DFT results

1. amorphous In-Zn oxide (In:Zn = 1:3), H atom (of a hydroxyl; nearest O at 0.996 and 1.75 Å; its O has Zn at 1.98 Å (which has 4 O), In at 2.17 Å (5 O), Zn at 2.33 Å (5 O)) at interstitial H (charge +1; as a hydroxyl; nearest metals Zn at 2.5 Å, In at 2.6 Å, Zn at 2.6 Å, Zn at 2.6 Å and Zn at 2.6 Å): r2SCAN meta-GGA (remark: such values missed their lab check, which had only other elements; a learned potential made the glass) quadrupole coupling C_Q of ²H 0.205 MHz, field-gradient asymmetry η 0.04
2. Si2N2O [Cmc21], B on Si's site, charge 0, spin 1/2, about C1 symmetry, nucleus: N with 1 B at 1.56 Å and 2 Si at 1.72 Å, 2.6 Å from the atom with the most spin: PBEsol on HSE06 geometries isotropic ¹⁴N hyperfine coupling a 1.50 MHz, axial ¹⁴N hyperfine coupling b (A∥ = a + 2b) 4.86 MHz, quadrupole coupling eQVzz/h of ¹⁴N -1.50 MHz, net spin on the atom (in its Voronoi cell) 0.098 electrons
3. beta-trisilicon tetranitride, N-site Ge (GeN), N site, CN = 3 (Si), d_avg = 1.74 Å, M = 1 μB (q = 0), 0 μB (q = -1), metastable at q = 0: HISS (remark: one charge is never the lowest (negative U); it has rearranged away from the named sites; one vibration describes it poorly; such barriers missed their lab check, and real ones can be far lower) Marcus capture barrier (electron capture at charge 0) 0.96 eV, Marcus capture barrier (hole capture at charge -1) 0.69 eV
4. bare TiN(100), reaction Ru(chd)(CO)3 → Ru(chd)(CO)2* + CO* (Ru(chd)(CO)3 = tricarbonyl(1,3-cyclohexadiene)ruthenium) at a full inhibitor layer of butylphosphonic acid (bound by BuPO3H2 → PC4H10O3* + ½ H2; 5.6 per nm²), less one molecule per cell,, 1.78 nm² cell: rev-vdW-DF2//r2SCAN+rVV10 (remark: not checked against measurements; from a constrained structure, not a true saddle) transition-state energy (relative to the separated reactants) 4.33 eV, activation barrier (from the adsorbed state) 4.80 eV, shift of the transition-state energy by the inhibitor (inhibited less uninhibited surface, each at its best site) 4.79 eV